Calculated properties

| crystal | case | theory | remark | C_Q (e²qQ/h) of ⁶⁷Zn [MHz] | quadrupolar asymmetry |
|---|---|---|---|---|---|
| amorphous InGaZnO4 | Zn atom (bonded to 5 O; to 4 O without the defect; 3.83 Å from the defect) at an O vacancy holding two H (charge 0; as two H on metals; the missing O was bonded to 1 Ga and 2 Zn; nearest metals Zn at 1.5 Å, Zn at 2.7 Å, Zn at 2.8 Å, Zn at 3.5 Å and Ga at 3.5 Å) | r2SCAN meta-GGA | such values missed their lab check; a learned potential made the glass; the structure isn't a minimum in HSE06; includes a lasting rearrangement of the glass; the sign means little, as η is near 1 | -26.6 | 0.95 |